Relaxed structures from a DFT study of interstitial C near the interface of Al2O3 on 4H-SiC(0001)

They can include metastable forms and reference structures, such as a clean host or a free molecule. Learned potentials proposed many of the starting structures, and made any amorphous part.

A periodic cell (Al100C151H8O162Si150), relaxed in HSE06:
571
Lattice="10.6706 11.0892 0 -11.5242 11.0892 0 0.2194 0.2714 24.2736" pbc="T T T"
C -3.361 11.878 0.13
C 7.737 11.879 0.129
C -0.785 3.074 0.226
C -3.799 3.739 0.222
C -4.628 6.647 0.235
C 0.421 8.2 0.215
C -5.525 9.618 0.191
C 5.574 9.62 0.186
C -1.211 14.163 0.225
C -4.222 14.828 0.217
C -7.254 15.519 0.181
C 3.84 15.519 0.188
C -5.051 17.737 0.226
C -0.003 19.289 0.213
C 0.043 0.082 0.291
C -7.683 7.51 0.283
C 3.416 7.509 0.268
C -2.434 8.904 0.263
C -8.523 10.473 0.276
C 2.572 10.473 0.269
C -0.386 11.172 0.293
C -6.362 12.597 0.323
C 4.734 12.598 0.325
C -2.857 19.994 0.251
C 2.203 2.33 0.373
C 1.278 5.226 0.37
C -1.652 5.969 0.435
C 1.773 13.417 0.375
C 0.85 16.317 0.371
C -2.076 17.059 0.432
Si -2.504 2.512 0.796
Si -6.374 6.183 0.774
Si 4.727 6.183 0.764
Si -4.218 8.391 0.799
Si 6.883 8.393 0.791
Si -5.052 11.345 0.81
Si 6.046 11.346 0.808
Si -2.929 13.602 0.794
Si -5.928 14.35 0.845
Si 0.447 1.831 0.883
Si -3.38 5.439 0.91
Si 1.691 7.007 0.864
Si -7.191 9.202 0.908
Si 3.907 9.202 0.898
Si -10.236 9.89 0.887
Si 0.86 9.891 0.885
Si -2.111 10.673 0.861
Si 8.988 10.672 0.856
Si 0.019 12.921 0.886
Si 5.167 14.35 0.851
Si -3.804 16.53 0.904
Si 1.263 18.096 0.871
Si 2.624 4.046 1.004
Si -1.198 7.69 0.994
Si -8.047 12.153 0.987
Si 3.049 12.152 0.986
Si 2.195 15.135 1.006
Si -1.622 18.781 0.99
Si -0.404 4.731 1.056
Si -0.83 15.82 1.056
C -2.507 2.512 2.728
C -6.372 6.216 2.713
C 4.726 6.216 2.702
C -4.201 8.429 2.72
C 6.899 8.428 2.711
C -5.065 11.376 2.73
C 6.033 11.376 2.728
C -2.932 13.601 2.73
C 0.482 1.793 2.778
C 2.609 4.015 2.849
C -3.375 5.461 2.795
C 1.741 6.957 2.772
C -1.226 7.696 2.847
C -7.217 9.196 2.783
C 3.88 9.195 2.774
C -10.191 9.915 2.779
C 0.904 9.917 2.779
C -2.084 10.659 2.761
C 9.014 10.657 2.755
C -8.061 12.138 2.831
C 3.035 12.137 2.832
C 0.055 12.884 2.785
C -5.93 14.348 2.751
C 5.166 14.349 2.757
C -3.8 16.55 2.79
C 1.314 18.046 2.779
C -1.651 18.785 2.845
C -0.389 4.731 2.887
C 2.18 15.104 2.855
C -0.814 15.82 2.89
Si 5.179 7.938 3.35
Si -1.237 1.292 3.392
Si -2.11 4.223 3.433
Si -5.089 4.986 3.391
Si 3.039 5.75 3.411
Si -2.947 7.193 3.409
Si -5.921 7.938 3.36
Si -8.919 8.681 3.413
Si 2.178 8.68 3.405
Si -0.808 9.43 3.416
Si -3.79 10.152 3.378
Si 7.309 10.151 3.374
Si -6.763 10.901 3.414
Si 4.336 10.9 3.41
Si -9.777 11.637 3.418
Si 1.32 11.637 3.419
Si -1.662 12.383 3.396
Si -4.64 13.107 3.364
Si 6.458 13.107 3.366
Si -7.62 13.868 3.433
Si 3.478 13.868 3.437
Si -2.536 15.314 3.432
Si -5.514 16.076 3.383
Si 2.611 16.839 3.419
Si -3.371 18.283 3.404
Si -1.233 20.52 3.417
Si 0.902 3.5 3.459
Si 0.052 6.467 3.458
Si 0.476 14.59 3.465
Si -0.374 17.558 3.462
C -1.232 1.29 5.292
C 0.907 3.498 5.333
C -2.096 4.233 5.318
C 3.04 5.732 5.303
C 0.051 6.46 5.333
C -2.945 7.199 5.301
C -5.925 7.937 5.271
C 5.175 7.935 5.259
C 2.183 8.675 5.298
C -0.806 9.427 5.303
C 7.307 10.149 5.273
C -3.792 10.152 5.28
C -6.776 10.896 5.3
C 4.323 10.895 5.297
C -9.77 11.633 5.306
C 1.328 11.634 5.314
C -1.656 12.38 5.304
C -4.646 13.108 5.274
C 6.452 13.107 5.274
C -7.626 13.856 5.314
C 3.472 13.855 5.322
C 0.482 14.586 5.347
C -2.519 15.324 5.32
C -5.507 16.074 5.281
C 5.588 16.075 5.289
C 2.613 16.819 5.314
C -0.372 17.55 5.339
C -3.368 18.288 5.294
C 1.757 19.763 5.306
C -1.229 20.517 5.303
Si 0.475 1.772 5.935
Si 2.616 4.001 5.932
Si -0.383 4.73 5.942
Si -3.373 5.473 5.923
Si 4.749 6.218 5.914
Si 1.758 6.952 5.937
Si -1.236 7.697 5.925
Si -4.224 8.43 5.915
Si 6.876 8.429 5.909
Si -7.203 9.168 5.92
Si 3.897 9.164 5.907
Si 0.902 9.902 5.921
Si -2.091 10.651 5.914
Si 9.008 10.653 5.915
Si -5.07 11.383 5.91
Si 6.032 11.381 5.908
Si -8.06 12.127 5.922
Si 3.044 12.126 5.923
Si 0.052 12.862 5.939
Si -2.951 13.603 5.921
Si 8.15 13.599 5.926
Si -5.916 14.35 5.913
Si 5.186 14.348 5.921
Si 2.195 15.091 5.94
Si -0.807 15.824 5.944
Si -3.8 16.567 5.918
Si 4.322 17.309 5.925
Si 1.335 18.043 5.949
Si -1.662 18.791 5.925
Si 0.479 20.996 5.93
C 0.481 1.769 7.817
C 2.617 3.995 7.814
C -0.38 4.728 7.822
C -3.362 5.479 7.803
C 4.753 6.212 7.8
C 1.757 6.941 7.817
C -1.234 7.7 7.803
C -4.226 8.431 7.802
C 6.876 8.425 7.794
C -7.208 9.168 7.814
C 3.893 9.158 7.794
C 0.906 9.889 7.807
C -2.092 10.652 7.807
C 9.009 10.651 7.798
C -5.078 11.379 7.794
C 6.025 11.372 7.789
C -8.059 12.127 7.804
C 3.046 12.119 7.812
C -2.956 13.602 7.815
C 8.148 13.598 7.814
C 5.19 14.35 7.807
C -5.913 14.351 7.799
C 2.197 15.085 7.833
C -0.8 15.823 7.834
C -3.785 16.569 7.799
C 4.323 17.306 7.814
C 1.336 18.028 7.834
C -1.657 18.79 7.802
C 0.484 20.985 7.812
C 0.06 12.86 7.856
Si -0.814 2.995 8.437
Si -1.659 5.979 8.44
Si -4.636 6.703 8.449
Si 3.466 7.432 8.433
Si -2.524 8.919 8.437
Si 5.6 9.647 8.441
Si -8.486 10.408 8.448
Si 2.615 10.384 8.431
Si -0.377 11.099 8.412
Si -3.391 11.872 8.435
Si 7.717 11.868 8.439
Si -6.349 12.624 8.419
Si 4.769 12.617 8.425
Si -9.332 13.359 8.443
Si 1.803 13.364 8.438
Si -1.26 14.105 8.413
Si -4.22 14.867 8.449
Si -7.198 15.577 8.432
Si 3.913 15.579 8.447
Si -2.086 17.077 8.443
Si -5.063 17.791 8.446
Si -2.946 20.016 8.434
Si -0.8 22.214 8.43
Si 1.331 5.215 8.45
Si 0.473 8.161 8.451
Si -5.503 9.656 8.454
Si 6.894 14.858 8.459
Si 0.915 16.308 8.479
Si 3.042 18.534 8.457
Si 0.05 19.26 8.451
C -0.824 2.985 10.318
C 1.331 5.197 10.349
C -1.64 6.001 10.308
C -4.628 6.703 10.327
C 3.455 7.411 10.317
C 0.48 8.155 10.348
C -2.524 8.937 10.313
C 8.575 8.932 10.311
C 5.586 9.625 10.333
C -8.487 10.421 10.35
C 2.609 10.376 10.31
C -0.366 11.105 10.345
C -3.414 11.868 10.327
C 7.694 11.858 10.329
C -6.349 12.636 10.289
C 4.767 12.623 10.288
C -1.265 14.078 10.331
C -7.197 15.566 10.324
C 3.914 15.568 10.335
C -2.061 17.087 10.312
C -5.053 17.778 10.33
C 0.06 19.245 10.342
C -0.794 22.2 10.308
C -5.515 9.65 10.354
C -9.326 13.365 10.351
C 1.796 13.354 10.415
C -4.207 14.886 10.356
C 6.907 14.88 10.371
C 0.921 16.281 10.39
C 3.034 18.529 10.352
Si 0.055 12.856 10.539
Si 0.475 1.755 10.893
Si 2.625 3.997 10.944
Si -0.403 4.729 10.926
Si 4.766 6.205 10.928
Si 3.882 9.119 10.917
Si -2.126 10.652 10.909
Si 9.002 10.653 10.907
Si 3.107 12.068 10.95
Si -3.006 13.584 10.902
Si 8.132 13.579 10.905
Si -5.909 14.35 10.918
Si 5.208 14.339 10.924
Si 4.348 17.305 10.941
Si 0.481 20.968 10.944
Si -3.31 5.544 11.027
Si 1.758 6.904 10.959
Si -1.244 7.717 10.966
Si -4.23 8.418 10.99
Si 6.877 8.408 10.985
Si -7.222 9.165 10.957
Si 0.935 9.854 10.972
Si 5.984 11.344 10.986
Si -5.135 11.375 10.975
Si -8.037 12.151 10.954
Si 2.24 15.103 11.021
Si -0.821 15.835 10.953
Si -3.734 16.625 11.031
Si 1.335 18.013 10.978
Si -1.664 18.814 10.96
H 0.5 1.707 12.368
H 4.733 6.186 12.417
H 4.333 17.292 12.428
O -0.471 4.731 12.511
O -2.043 10.746 12.531
O 9.099 10.746 12.538
O -3.162 13.557 12.545
O -0.957 15.749 12.524
O 2.774 4.012 12.626
O -3.108 5.758 12.644
O 1.854 6.855 12.619
O -1.365 7.908 12.616
O -4.205 8.302 12.586
O 6.92 8.257 12.58
O 3.755 9.129 12.565
O -7.35 9.269 12.606
O 0.902 9.668 12.611
O 5.775 11.278 12.595
O -5.362 11.422 12.598
O 3.273 11.977 12.551
O -7.897 12.248 12.628
O 8.049 13.489 12.561
O -5.933 14.283 12.587
O 5.241 14.309 12.577
O 1.418 17.984 12.637
O -1.769 18.993 12.61
O 0.46 20.774 12.583
O 2.454 15.164 12.686
O -3.503 16.773 12.66
Al 4.24 10.71 13.419
Al -6.858 10.834 13.479
H 1.388 12.623 13.512
Al -3.033 7.418 13.563
Al -7.521 13.986 13.558
Al -2.214 15.191 13.629
Al -3.389 18.533 13.556
Al -1.588 4.225 13.738
Al 2.097 8.444 13.662
Al -1 9.402 13.707
Al 9.168 12.191 13.733
Al 1.576 19.615 13.681
Al -1.359 20.571 13.68
Al -2.01 12.089 13.797
Al -4.648 13.473 13.761
Al 6.645 13.596 13.829
Al 3.825 14.211 13.782
Al 2.558 5.403 13.944
O -1.23 13.672 14.026
Al 2.15 16.584 13.962
O -0.705 2.679 14.126
O 10.506 11.172 14.388
O -0.75 11.042 14.481
O -3.179 3.889 14.585
O -2.448 8.882 14.619
O 2.78 9.953 14.597
O -8.38 10.17 14.596
O -3.612 12.126 14.606
C 1.53 12.636 14.609
O -6.391 13.042 14.631
O -3.807 14.872 14.593
O -2.815 20.015 14.603
O 3.939 4.385 14.729
O 2.864 7.043 14.737
O 7.616 12.18 14.652
O 2.426 18.264 14.741
O 0.483 8.84 14.818
O 2.908 12.998 14.824
O 5.167 13.464 14.794
O 3.619 15.748 14.784
O 0.043 19.925 14.78
Al 0.987 10.774 14.878
Al -10 11.07 14.894
O -9.458 12.783 14.904
O 1.289 4.556 14.995
Al 0.187 13.947 15.032
O 0.848 15.699 14.955
Al 0.742 2.812 15.092
O -1.25 5.382 15.072
O -5.96 10.476 15.144
O 5.084 10.672 15.137
O -1.748 16.253 15.056
O -3.86 17.922 15.232
O -3.511 6.83 15.255
Al -3.554 16.239 15.727
Al -3.131 5.187 15.785
Al -4.44 11.194 15.799
Al 6.657 11.309 15.8
Al 0.194 5.524 16.03
Al -0.287 16.601 15.987
Al -7.291 9.638 16.074
Al 3.818 9.701 16.096
Al 4.236 12.573 16.058
Al -2.971 8.383 16.238
Al -6.803 12.49 16.246
Al -3.383 19.527 16.211
Al -7.081 15.506 16.419
Al 2.863 7.212 16.492
Al 4.094 15.58 16.472
Al 2.393 18.291 16.501
O -0.136 2.418 16.647
O -10.523 10.719 16.636
O -0.663 13.52 16.617
O 0.518 18.022 16.618
Al -0.069 19.748 16.605
O 1.009 6.927 16.667
Al 0.373 8.633 16.692
O 0.524 10.628 16.686
O -6.582 8.047 16.847
O 4.549 8.063 16.791
O -5.297 15.489 16.766
O 5.898 15.552 16.804
O -8.806 8.92 16.858
O 2.327 8.92 16.92
O -3.739 10.031 16.907
O 7.328 10.057 16.867
O -5.143 12.492 16.901
O -7.639 11.147 17.032
O 3.428 11.213 17.027
O 5.912 12.465 16.969
O -7.475 13.888 17.144
O -1.416 8.432 17.182
O 3.727 13.972 17.19
O -1.834 19.603 17.154
O -2.139 5.114 17.332
O 3.279 5.572 17.278
O -2.623 16.213 17.321
O 2.832 16.689 17.3
Al -0.231 12.06 17.519
Al 0.229 0.983 17.593
O -0.066 15.811 17.636
O 0.387 4.713 17.665
O -3.816 7.461 17.732
Al 6.382 14.028 17.705
Al -4.697 14.058 17.705
O -4.243 18.579 17.7
Al -1.053 3.598 17.769
Al -1.503 14.705 17.767
Al -9.189 10.466 17.873
Al 1.924 10.517 17.858
O -3.02 13.772 18.113
O 8.093 13.755 18.101
Al -5.477 7.808 18.219
Al 5.622 7.823 18.194
O 1.386 12.266 18.337
Al 1.913 5.194 18.436
Al -2.444 6.512 18.374
O -9.68 12.216 18.403
Al 1.466 16.268 18.426
Al -2.893 17.62 18.359
O -1.471 11.278 18.538
Al 2.882 13.225 18.531
O 9.65 11.247 18.554
Al -8.238 13.221 18.59
O 0.143 20.19 18.634
O 0.555 9.039 18.655
Al -3.962 10.341 18.696
Al 7.091 10.358 18.659
O -5.543 9.507 18.908
O 5.516 9.518 18.883
Al -1.207 9.062 19.013
Al -1.644 20.218 18.975
O -0.457 2.621 19.233
O 2.397 3.574 19.226
O 1.964 14.662 19.204
O -0.913 13.759 19.251
O -8.401 10.007 19.358
O 2.64 10.07 19.389
Al -2.382 12.595 19.405
Al 8.707 12.575 19.404
O -5.38 14.575 19.371
O 5.73 14.568 19.382
O -1.722 18.378 19.427
O -5.743 6.479 19.525
O 5.358 6.49 19.51
O -1.285 7.253 19.463
O -6.924 12.29 19.491
O 4.154 12.298 19.511
O -2.907 9.325 19.633
O 8.163 9.348 19.602
O -4.16 11.93 19.562
O 6.94 11.929 19.569
O 1.708 6.45 19.709
Al -6.791 10.482 19.685
Al 4.277 10.493 19.683
O 1.256 17.538 19.692
O -2.969 5.532 19.769
Al 1.781 8.443 19.84
O -3.399 16.637 19.759
Al 1.339 19.525 19.844
Al -4.625 5.133 19.945
Al -5.054 16.233 19.943
Al 1.018 2.849 20.116
Al 0.595 13.931 20.09
Al -5.606 13.157 20.459
Al 5.481 13.154 20.462
O -7.734 8.137 20.624
O 3.402 8.175 20.577
Al -1.686 6.294 20.946
Al -2.102 17.406 20.919
O -0.891 9.713 20.982
O 1.079 12.465 21.047
O -1.334 20.814 20.958
Al -6.681 6.899 21.064
Al 4.418 6.916 21.051
O -10.013 12.472 21.062
O 0.672 4.186 21.198
O -1.918 12.266 21.21
O 9.184 12.275 21.212
O 0.264 15.266 21.198
Al 1.493 5.821 21.439
Al -2.586 9.2 21.431
Al 8.503 9.207 21.398
O 4.506 10.345 21.45
Al 1.071 16.904 21.428
O 1.371 9.053 21.538
O -6.597 10.333 21.45
Al -0.383 11.375 21.502
Al 10.715 11.371 21.501
O 0.928 20.193 21.53
O 3.422 5.495 21.615
O -7.108 13.655 21.617
O 3.989 13.659 21.631
O 2.988 16.572 21.619
O -2.829 7.411 21.731
O -0.51 17.941 21.737
O -3.253 18.509 21.711
O -4.656 5.159 21.788
O -0.093 6.836 21.76
O -4.326 13.443 21.8
O 6.765 13.438 21.807
O -5.076 16.251 21.782
O -5.384 7.882 21.869
O 5.721 7.889 21.86
O -1.862 4.697 22.026
Al -8.082 9.336 22.05
Al 3.025 9.345 22.041
O -3.84 10.368 21.982
O 7.262 10.372 21.979
O -2.279 15.797 22.014
Al -8.541 12.54 22.137
Al 2.552 12.544 22.124
Al -3.276 12.043 22.385
Al 7.822 12.044 22.382
Al -3.454 3.964 22.527
Al -0.017 8.526 22.536
Al -5.357 9.6 22.498
Al 5.745 9.607 22.491
Al -3.868 15.062 22.52
Al -0.447 19.624 22.533
Al -4.226 6.791 22.579
Al -7.589 15.167 22.62
Al 3.503 15.161 22.627
Al -4.645 17.887 22.569
Al -0.266 4.217 22.739
Al -0.686 15.303 22.731
O 2.742 10.971 23.045
O -7.577 8.066 23.149
O 3.525 8.064 23.131
O -1.746 9.149 23.142
O -8.346 10.969 23.053
O -2.171 20.236 23.129
O 2.607 2.821 23.195
O 1.225 5.256 23.233
O -11.146 11.43 23.153
O -0.054 11.442 23.155
O 2.171 13.907 23.197
O 0.79 16.357 23.233
H -6.168 12.864 23.503
H 4.926 12.868 23.505
H -1.38 6.289 23.621
H -1.8 17.374 23.618
